Simulation summary

Sc3HfSn2C2 (#156) by GGA-PBEsol → E_form -0.8 eV atom⁻¹
La4GeAsS2 (#10), neutral As-on-S antisite defect (site 1 of 2), 32-atom cell by HISS → density of states within about 0.4 eV of the Fermi energy 0.187 states/eV per atom
Sr2Ga3(001) (#63), 8.6 Å film by MACE-MPA-0 (machine-learned potential) → E_surf 0.7 J/m2
SrAuSbSe3 (#11), Y atom occupying a Sr lattice site, 1 in 4 by GGA-PBEsol → substitution energy E_sub -0.1 eV